| compound | system | functional | remark | result |
|---|---|---|---|---|
| non-crystalline InGaZnO4 formed by cooling at 270 kelvin per picosecond | Zn atom (bonded to 4 O; 3.46 Å from the defect) at an O vacancy (charge 0; the missing O was bonded to 1 In and 2 Zn; nearest metals Zn at 1.4 Å, In at 1.7 Å, Zn at 1.8 Å, In at 3.2 Å and Zn at 3.5 Å) | LAK on r²SCAN geometries | such values missed their lab check; a learned potential made the glass; the structure isn't a minimum in HSE06; the sign means little, as η is near 1 | ⁶⁷Zn quadrupole coupling C_Q (eQV_zz/h) -17.1 MHz |
| amorphous mixed oxide of indium, gallium and zinc in the atomic proportions 1:1:4 | Zn atom (bonded to 4 O; 3.82 Å from the defect) at interstitial H (charge -1; as H on metal; nearest metals Zn at 1.7 Å, Zn at 1.8 Å, Zn at 2.2 Å, Zn at 2.7 Å and Zn at 2.9 Å) | LAK on r²SCAN geometries | such values missed their lab check; a learned potential made the glass; usually not the lowest form at this charge; the sign means little, as η is near 1 | ⁶⁷Zn quadrupole coupling C_Q (eQV_zz/h) 11.0 MHz |
| amorphous mixed oxide of indium, gallium and zinc in the atomic proportions 1:3:6 | Zn atom (bonded to 4 O at 1.92 to 2.27 Å), defect-free, melt-quenched sample 1 | HSE06 on r²SCAN geometries | such values missed their lab check; a learned potential made the glass | ⁶⁷Zn quadrupole coupling C_Q (eQV_zz/h) 34.2 MHz |
| amorphous mixed oxide of indium, gallium and zinc in the atomic proportions 1:1:2 | Zn atom (bonded to 4 O at 1.91 to 2.04 Å), defect-free, melt-quenched sample 3 | r²SCAN | such values missed their lab check; a learned potential made the glass | ⁶⁷Zn quadrupole coupling C_Q (eQV_zz/h) 18.9 MHz; electric-field-gradient (EFG) asymmetry η 0.75 |
| amorphous oxide of In and Zn in the atomic ratio 1:1 | Zn atom (bonded to 4 O; 2.81 Å from the defect) at interstitial H (charge -1; as a hydroxyl; nearest metals Zn at 2.7 Å, In at 2.7 Å, In at 2.8 Å, Zn at 2.8 Å and In at 3.0 Å) | LAK on r²SCAN geometries | such values missed their lab check; a learned potential made the glass; it may ionize in a larger cell; metals trap two of the electrons, and in HSE06 such forms are almost never as stable as charge +1; includes a lasting rearrangement of the glass | ⁶⁷Zn quadrupole coupling C_Q (eQV_zz/h) 27.8 MHz |
| amorphous In-Ga-Zn oxide (In:Ga:Zn = 4:2:3) | Zn atom (bonded to 4 O; to 5 O without the defect; 3.96 Å from the defect) at interstitial H (charge -1; as a hydroxyl; nearest metals In at 2.3 Å, Zn at 2.5 Å, In at 2.6 Å, Zn at 2.8 Å and In at 2.9 Å) | LAK on r²SCAN geometries | such values missed their lab check; a learned potential made the glass; metals trap two of the electrons, and in HSE06 such forms are almost never as stable as charge +1; includes a lasting rearrangement of the glass; the sign means little, as η is near 1 | ⁶⁷Zn quadrupole coupling C_Q (eQV_zz/h) -19.4 MHz |
| amorphous mixed oxide of indium, gallium and zinc in the atomic proportions 2:1:2 | Zn atom (bonded to 4 O; 3.38 Å from the defect) at an O vacancy (charge 0; the missing O was bonded to 1 In, 1 Ga and 2 Zn; nearest metals Zn at 1.6 Å, Ga at 1.8 Å, Zn at 1.8 Å, In at 2.9 Å and Zn at 3.4 Å) | HSE06 on r²SCAN geometries | such values missed their lab check; a learned potential made the glass | ⁶⁷Zn quadrupole coupling C_Q (eQV_zz/h) 36.6 MHz |
| amorphous mixed oxide of indium, gallium and zinc in the atomic proportions 1:3:2 | Zn atom (bonded to 4 O; 2.93 Å from the defect) at an O vacancy (charge +2; the missing O was bonded to 3 Ga; nearest metals Ga at 2.3 Å, Ga at 2.6 Å, Ga at 2.8 Å, Ga at 2.8 Å and Zn at 2.9 Å) | LAK on r²SCAN geometries | such values missed their lab check; a learned potential made the glass | ⁶⁷Zn quadrupole coupling C_Q (eQV_zz/h) 28.4 MHz |
| amorphous mixed oxide of indium, gallium and zinc in the atomic proportions 2:1:1 | Zn atom (bonded to 4 O; 3.98 Å from the defect) at an O vacancy holding one H (charge -1; as H on metal; the missing O was bonded to 3 In and 1 Zn; nearest metals Zn at 1.8 Å, In at 2.2 Å, In at 2.7 Å, In at 2.8 Å and In at 3.4 Å) | HSE06 on r²SCAN geometries | such values missed their lab check; a learned potential made the glass; it may ionize in a larger cell; metals trap two of the electrons, and in HSE06 such forms are almost never as stable as charge +1 | ⁶⁷Zn quadrupole coupling C_Q (eQV_zz/h) -23.2 MHz |
| amorphous oxide of In and Zn in the atomic ratio 1:2 | Zn atom (bonded to 4 O; 3.22 Å from the defect) at an O vacancy holding two H (charge 0; as two H on metals; the missing O was bonded to 4 In; nearest metals In at 2.3 Å, In at 2.6 Å, In at 2.6 Å, In at 2.8 Å and Zn at 3.0 Å) | LAK on r²SCAN geometries | such values missed their lab check; a learned potential made the glass | ⁶⁷Zn quadrupole coupling C_Q (eQV_zz/h) 43.2 MHz |
| amorphous In-Zn oxide (In:Zn = 1:3) | Zn atom (bonded to 4 O; 3.66 Å from the defect) at an O vacancy holding two H (charge +2; as one H on metal and a hydroxyl; the missing O was bonded to 1 In and 3 Zn; nearest metals Zn at 1.9 Å, Zn at 1.9 Å, In at 2.4 Å, Zn at 2.5 Å and Zn at 3.0 Å) | HSE06 on r²SCAN geometries | such values missed their lab check; a learned potential made the glass | ⁶⁷Zn quadrupole coupling C_Q (eQV_zz/h) 20.4 MHz |
| amorphous oxide of Ga and Zn in the atomic ratio 1:5 | Zn atom (bonded to 4 O at 1.95 to 2.12 Å), defect-free, melt-quenched sample 2 | r²SCAN with semicore states | such values missed their lab check; a learned potential made the glass | ⁶⁷Zn quadrupole coupling C_Q (eQV_zz/h) -20.5 MHz |
| amorphous oxide of Ga and Zn in the atomic ratio 1:1 | Zn atom (bonded to 4 O; 3.31 Å from the defect) at interstitial H (charge -1; as H on metal; nearest metals Zn at 1.7 Å, Zn at 1.8 Å, Ga at 2.5 Å, Zn at 3.1 Å and Ga at 3.3 Å) | r²SCAN | such values missed their lab check; a learned potential made the glass; usually not the lowest form at this charge | ⁶⁷Zn quadrupole coupling C_Q (eQV_zz/h) -25.4 MHz; electric-field-gradient (EFG) asymmetry η 0.52 |